Compound	Symmetry	System	Theory	Remark	Result
gas-phase dissociative electron attachment e⁻ + GaCp3 → GaCp2⁻ (rearranged) + Cp	-	-	B2GP-PLYP-D3(BJ)//ωB97X-D3(BJ)	not checked against measurements	thermochemical onset at 0 K -0.10 eV
ScAl	Pm-3m	osmium diffusion by exchange with a vacancy, substitutional on the Al site, paired with V_Al	optB86b-vdW on r²SCAN geometries	not checked against measurements; activation energies built on it missed their lab check	migration barrier in all three dimensions 2.88 eV; highest saddle-point energy for solute jumps, relative to the most stable solute–vacancy pair 2.88 eV